Calculations on Be on Al's site next to Ge on Al's site in wurtzite AlN (P63mc) (charge +1, spin 1/2, about C1 symmetry) with HSE06 yield a combined contribution of all aluminum atoms to the net spin magnetisation of 0.01 electrons, a combined contribution of all beryllium atoms to the net spin magnetisation of 0.01 electrons, a combined contribution of all germanium atoms to the net spin magnetisation of 0.00 electrons and a combined contribution of all nitrogen atoms to the net spin magnetisation of 0.99 electrons. With HSE06, we obtain for Hf incorporated on the Al sublattice next to Zn incorporated on the Al sublattice in sapphire (Al2O3) (charge +1, spin 1/2, about C1 symmetry) (remark: HSE06, which gave the structure, may spread the hole too far) a combined contribution of all aluminum atoms to the net spin magnetisation of -0.02 electrons, a combined contribution of all hafnium atoms to the net spin magnetisation of 0.00 electrons, a combined contribution of all oxygen atoms to the net spin magnetisation of 0.91 electrons and a combined contribution of all zinc atoms to the net spin magnetisation of 0.10 electrons.